At the r2SCAN+rVV10 with HSE06 band edges level, SrO(100)/SnTe(100) shows a hole barrier from SrO into SnTe of -1.87 eV and an electron barrier from SnTe into SrO of 2.65 eV.
At the r2SCAN+rVV10 level, P63/mmc Mg(10-11) on R-3m CuCrO2(1-102) shows a shortest interfacial contact distance of 1.95 Å and an interface dipole of -0.147 eV.
According to r2SCAN+rVV10, I4/mcm Ir3Si(101) on P63/mmc Mg(10-10) has a work of separation of 3.42 J/m2, a shortest interfacial contact distance of 2.51 Å and a CPD of 1.51 eV.
According to r2SCAN+rVV10 with HSE06 band edges, P4/mbm Hf3Si2(110) on R-3m RbPrSe2(10-14) (remark: this method failed a lab check: a barrier's change between two metals on one substrate; 4f levels left out) has an electron injection barrier of 0.479 eV and a hole injection barrier of 2.04 eV.